Computed values

With LAK on r2SCAN geometries, we obtain for an O atom (bonded to 3 In and 1 Zn; 3.62 Å from the defect) at an O vacancy (charge 0; the missing O was bonded to 1 In and 3 Zn; nearest metals Zn at 1.7 Å, Zn at 1.9 Å, In at 2.2 Å, Zn at 2.4 Å and Zn at 3.1 Å) in amorphous ternary oxide containing indium and zinc in a mole ratio of 1 to 3 (remark: such values missed their lab check; a learned potential made the glass; it may ionize in a larger cell) a nuclear quadrupole coupling constant C_Q of ¹⁷O of 3.24 MHz.
Calculations on an isolated pair of neutral Ge and Tc atoms (lowest electronic state found) with scalar-relativistic r2SCAN yield a HOMO eigenvalue at an interatomic distance of 1.3 Å of -3.46 eV, a HOMO eigenvalue at an interatomic distance of 1.4 Å of -3.66 eV, a HOMO eigenvalue at an interatomic distance of 1.5 Å of -3.63 eV, a HOMO eigenvalue at an interatomic distance of 1.6 Å of -4.28 eV, a HOMO eigenvalue at an interatomic distance of 1.8 Å of -4.59 eV and a HOMO eigenvalue at an interatomic distance of 2 Å of -4.85 eV.
With r2SCAN+rVV10, we obtain for a lone Ni atom on free-standing graphene with a N–O alternately co-doped double vacancy (4 rim atoms substituted) (where it lands) a Q_B(Ni) of 0.84 e, a nearest-neighbor Ni–N distance of 1.88 Å and a nearest-neighbor Ni–O distance of 1.97 Å.
With r2SCAN+rVV10, we obtain for Ti substituting for W adjacent to V_Se in free-standing monolayer 2H-WSe2 (remark: such values missed their lab check) a charge-state transition level (-/2-) referenced to the VBM of 1.45 eV, a charge-state transition level (-/2-) under the CBM of 0.25 eV and an ε(-1/-2) − E_vac of -3.90 eV.